Computed values

Compound	Symmetry	System	Functional	Result
trigonal CsMnBiCl₆ (cesium manganese bismuth chloride)	P312	-	HISS	calculated bandgap energy 5.32 eV
Ruddlesden-Popper Sr₂TiO₄	-	point defect Cd(Sr), 1 in 10	SevenNet-0 (machine-learned potential)	substitutional energy 4.36 eV
orthorhombic SrMgSi (strontium magnesium silicide)	Pnma	-	DFT-r2SCAN	length of lattice vector a 7.817 Å; unit cell dimension b 4.606 Å; unit cell dimension c 8.454 Å; theoretical density 3.055 g/cm3; mean NN distance 2.940 Å; minimum atomic pair distance r_min 2.788 Å
Ti4InBiN2	P-6m2	neutral N vacancy, 32-atom cell	DFT-PBEsol	electronic density of states near the Fermi level (within about 0.4 eV) 0.701 states/eV per atom